r²SCAN gives CuLaS2 in Pnma a calculated minimum direct band gap of 1.925 eV.
r²SCAN gives a (110) slab of AlVO4 (aluminum orthovanadate) in Cmcm (t_film = 13.6 Å) a calculated minimum direct band gap of 1.564 eV.
HSE12 gives MgSnZn2O4 in Cm a calculated minimum direct band gap of 2.917 eV.
GGA-PBEsol gives CoPTe(010) surface in Pca21 (t_film = 5.8 Å) a calculated minimum direct band gap of 0.418 eV.